amorphous Al₂O₃ surface with an OH density of 7.2 nm⁻², reaction O-H* + Hf(NMe2)4 → O-Hf(NMe2)3* + HNMe2 (Hf(NMe2)4 = tetrakis(dimethylamido)hafnium) at a full inhibitor layer of ethanol (bound by EtOH + OH* → C2H5O* + H2O; 5.4 per nm²), less one molecule per cell,, 1.11 nm² supercell, gas pressure 10 Pa | transition-state theory on optB88-vdW//r2SCAN+rVV10 (remark: not checked against measurements; from a constrained structure, not a true saddle; one patch of a glass that a learned potential made; the slab has a lower form; with estimated vibrations) | log10 of the rate constant of the reaction from the adsorbed state in s⁻¹ (250 °C) -3.9
tricarbonyl(2,3-dimethylbutadiene)ruthenium adsorbed on Si0.5Ge0.5(100)-(2×1), with one H on each dimer atom, adsorbed without dissociation, 0.82/nm² | ωB97M-V//r2SCAN+rVV10 (remark: not checked against measurements; one random arrangement of the alloy) | adsorption energy (negative if bound) -0.70 eV
amorphous HfO2 with 6.7 OH per nm², reaction C4H10O3P* + H* → BuPO3H2 at a full inhibitor layer of butylphosphonic acid (bound by BuPO3H2 + OH* → PC4H10O3* + H2O; 3.3 per nm²), 1.19 nm² cell | optB88-vdW//r2SCAN+rVV10 (remark: r2SCAN+rVV10 missed its lab check on layers' densities and losses; an unconfirmed saddle; one patch of a glass that a learned potential made; other bonds change too) | activation barrier 0.68 eV
amorphous SiO₂ surface with an OH density of 4.1 nm⁻², HfI4 adsorbed on a full inhibitor layer of trimethoxy(propyl)silane (bound by Si(nPr)(OMe)3 + H* → SiC5H13O2* + CH4O; 2.8 per nm²), less one molecule per cell,, A = 1.45 nm² per cell | transition-state theory on HSE06-D3(BJ)//r2SCAN+rVV10 (remark: not checked against measurements; one patch of a glass that a learned potential made; the slab has a lower form; with estimated vibrations) | Arrhenius activation energy of molecular desorption (250 °C) 1.59 eV | log10 of the rate constant of molecular desorption in s⁻¹ (150 °C) -0.9 | log10 of the rate constant of molecular desorption in s⁻¹ (250 °C) 2.7 | log10 of the rate constant of molecular desorption in s⁻¹ (350 °C) 5.2
4H-carborundum, vanadium substitutional on silicon, 4H polytype, quasicubic silicon site, +1 charge state, defect density 1 × 10²⁰ cm⁻³, without phonon-electron scattering | PBEsol (partly with r2SCAN force constants) + T-matrix and Boltzmann transport (remark: the same calculation in r2SCAN missed its lab check on dopants that give free carriers; the defect's scattering is probably a little low; from a small supercell, whose images affect the defect strongly) | mean phonon-defect scattering rate (2 THz) 0.24 ns⁻¹ | mean phonon-defect scattering rate (3 THz) 1.3 ns⁻¹ | mean phonon-defect scattering rate (4 THz) 5.0 ns⁻¹ | mean phonon-defect scattering rate (6 THz) 97 ns⁻¹ | mean phonon-defect scattering rate (8 THz) 110 ns⁻¹ | mean phonon-defect scattering rate (12 THz) 64 ns⁻¹
In-Ga-Zn oxide (amorphous, 3:1:2 metal atomic ratio), O atom (bonded to 4 In; 3.08 Å from the defect) at interstitial H (charge -1; as H on metal; nearest metals Zn at 1.8 Å, In at 1.9 Å, Zn at 2.5 Å, In at 2.7 Å and Ga at 3.3 Å) | LAK on r2SCAN geometries (remark: such values missed their lab check; a learned potential made the glass; usually not the lowest form at this charge; includes a lasting rearrangement of the glass; the sign means little, as η is near 1) | quadrupole coupling C_Q of ¹⁷O 2.40 MHz
bare wurtzite ZnO(10-10), ordered monolayer of the thiol C4H10S (R-SH → RS* + H*, R = butyl, H* on a surface anion), coverage 3.98 molecules nm⁻², 2 per surface cell | rev-vdW-DF2 (remark: not checked against measurements) | reaction energy per molecule (from the uncoated surface and the gas, negative if favourable) -2.10 eV | reaction energy per area (from the uncoated surface and the gas, negative if favourable) -8.4 eV/nm²
dissociation of adsorbed SiH₂(CH₃)₂ into adsorbed SiH(CH₃)₂ and H on Mo(110) | r2SCAN+rVV10//rev-vdW-DF2 (remark: not checked against measurements) | reaction energy (each species adsorbed separately) -0.32 eV
In-Ga-Zn oxide (amorphous, 1:3:2 metal atomic ratio), O atom (bonded to 1 In and 2 Ga; 3.15 Å from the defect) at an O vacancy holding one H (charge -1; as H on metal; the missing O was bonded to 2 In, 1 Ga and 1 Zn; nearest metals Ga at 1.8 Å, In at 1.9 Å, Zn at 2.6 Å, In at 3.0 Å and Ga at 3.6 Å) | DFT-r2SCAN (remark: not checked against measurements; a learned potential made the glass; it may ionize in a larger cell; metals trap two of the electrons, and in HSE06 such forms are almost never as stable as charge +1; without the cell's charged background, about 0.2 eV higher per unit of positive charge; with the core hole its sign may differ) | initial-state O 1s binding-energy shift (relative to its element's mean in the defect-free film) -0.44 eV | initial-state O 1s binding-energy shift (relative to the same atom without the defect) -0.10 eV
a free-standing (100) film of 12 cation layers cut from tetragonal (P42/nmc) ZrO2, indexed on a 3.6 × 3.6 × 5.2 Å cell, bare | r2SCAN+rVV10 (remark: not checked against measurements; the k-mesh can miss a band edge) | ionisation energy (mean of both faces) 5.92 eV | electron affinity (mean of both faces) 1.94 eV | calculated band gap (counting any surface states) 3.97 eV
InGaZnO₄ (amorphous, low density, 5.53 g/cm³), Zn atom (bonded to 6 O at 1.87 to 2.37 Å), non-defective cell, melt-quench realization 5 | r2SCAN with semicore states (remark: such values missed their lab check; a learned potential made the glass) | quadrupole coupling C_Q of ⁶⁷Zn -37.6 MHz
β-Si₃N₄(0001) slab with 6.0 NH₂ and 6.0 NH surface sites per nm², reaction N-SiH3* + N → N-SiH2* + NH (hydrogen abstraction by a radical; following N-H* + SiH3(NiPr2) → N-SiH3* + HNiPr2; the grafted Si is bonded to one NH of the surface), in-plane supercell area of 1.50 nm² | r2SCAN+rVV10 (remark: not checked against measurements) | activation barrier (from the adsorbed state) 0.37 eV | transition-state energy (relative to the separated reactants) 0.25 eV | reverse barrier (from the adsorbed products) 0.23 eV | overall barrier (largest rise from any state to a later one, desorption included) 0.39 eV
pristine Ru(0001), reaction [C2H3O2]* + MoCl5 → Cl* + [C2H3O2]MoCl4* at a full inhibitor layer of acetic acid (bound by AcOH → C2H3O2* + ½ H2; 7.6 per nm²), 1.57 nm² supercell, gas pressure 10 Pa | transition-state theory on r2SCAN+rVV10 (remark: not checked against measurements; each molecule is taken to wait as the bound ion; the adsorbed precursor is ionized, so this holds only at about one per cell; the product can fall back, so it assumes a further step that takes 1 s; with estimated vibrations) | log10 of the net rate per site in s⁻¹, ignoring competing reactions (250 °C) -14.9 | log10 of the net rate per site in s⁻¹, ignoring competing reactions (400 °C) -13.3 | log10 of the net rate per site in s⁻¹, ignoring competing reactions (550 °C) -13.4
ordered Hf₀.₅Zr₀.₅O₂ (Pc, No. 7), oxygen vacancy neighboring an aluminum substitutional on zirconium, polar orthorhombic phase, Hf and Zr in alternate (001) planes, charge +1, on the O site with 2 Zr at 2.04 to 2.16 Å and 1 Hf at 2.13 Å, atom: O with 1 Al at 1.90 Å, 1 Zr at 2.10 Å and 1 Hf at 2.19 Å, 1.9 Å from the defect | HSE06 ΔSCF on r2SCAN geometries (remark: such values missed their lab check) | core-level O 1s binding-energy shift (relative to the same site in the perfect crystal) 0.41 eV | core-level O 1s binding-energy shift (relative to the mean over O's sites in the perfect crystal) 0.18 eV
wurtzite-type AlN with calcium substituted on 4.17% and zirconium on 4.17% of the cation sites, zero external stress, random alloy modelled by one Al₄₄Ca₂Zr₂N₄₈ SQS | DFT (LDA) (remark: the same calculation in r2SCAN+rVV10 missed its lab check) | electromechanical coupling kt² 10.7 %
beta-LiSn, r2SCAN lattice parameters and atomic positions | PBEsol + Boltzmann transport with a constant relaxation time (remark: the same calculation in r2SCAN missed its lab check on Hall coefficients for a constant mean free path) | ordinary weak-field Hall coefficient at 295 K (negative if electron-like) (field along a) 8.44 ×10⁻¹⁰ m³/C | ordinary weak-field Hall coefficient at 295 K (negative if electron-like) (field along c) 2.84 ×10⁻¹⁰ m³/C | ordinary weak-field Hall coefficient at 295 K (negative if electron-like) (averaged over directions) 6.57 ×10⁻¹⁰ m³/C